Simulation summary

When ZnPt$_3$Ca$_3$ (Cmcm) is calculated with r2SCAN meta-GGA, the calcium 3d density of states at the Fermi energy per eV per calcium atom is 0.24, the platinum 5d density of states at the Fermi energy per eV per platinum atom is 0.17 and the zinc 3d density of states at the Fermi energy per eV per zinc atom is 0.009.